| formula | space group | functional | result |
|---|---|---|---|
| YGa<sub>2</sub> | P6/mmm | r2SCAN meta-GGA | imaginary part of the interband dielectric function at 3 eV 14; imaginary part of the interband dielectric function at 5 eV 9.8 |
| InTi<sub>4</sub>Se<sub>8</sub> | R-3m | r2SCAN+rVV10 | imaginary part of the interband dielectric function at 3 eV 6.9; imaginary part of the interband dielectric function at 5 eV 8.3 |
| Ba2AuSb2 | C2/m | r2SCAN+rVV10 | imaginary part of the interband dielectric function at 0.5 eV 3.2; imaginary part of the interband dielectric function at 0.75 eV 3.4; imaginary part of the interband dielectric function at 1 eV 4.0; imaginary part of the interband dielectric function at 1.25 eV 9.2; imaginary part of the interband dielectric function at 1.5 eV 13; imaginary part of the interband dielectric function at 2 eV 16 |
| NiPd4In5 | P4/mmm | r2SCAN meta-GGA | imaginary part of the interband dielectric function at 3 eV 9.8; imaginary part of the interband dielectric function at 5 eV 8.2 |
| NbRuPt<sub>2</sub> | P4/mmm | r2SCAN meta-GGA | imaginary part of the interband dielectric function at 3 eV 31; imaginary part of the interband dielectric function at 5 eV 9.0 |
| Mg3Ga | Pm-3m | r2SCAN meta-GGA | imaginary part of the interband dielectric function at 0.5 eV 52; imaginary part of the interband dielectric function at 0.75 eV 30; imaginary part of the interband dielectric function at 1 eV 38; imaginary part of the interband dielectric function at 1.25 eV 39; imaginary part of the interband dielectric function at 1.5 eV 39; imaginary part of the interband dielectric function at 2 eV 18 |
| Pt<sub>2</sub>Cu<sub>3</sub>Au<sub>3</sub> | Immm | r2SCAN meta-GGA | imaginary part of the interband dielectric function at 3 eV 8.9; imaginary part of the interband dielectric function at 5 eV 5.4 |
| LaRhPtIn | P-6m2 | r2SCAN meta-GGA | imaginary part of the interband dielectric function at 0.5 eV 69; imaginary part of the interband dielectric function at 0.75 eV 62; imaginary part of the interband dielectric function at 1 eV 37; imaginary part of the interband dielectric function at 1.25 eV 25; imaginary part of the interband dielectric function at 1.5 eV 18; imaginary part of the interband dielectric function at 2 eV 16 |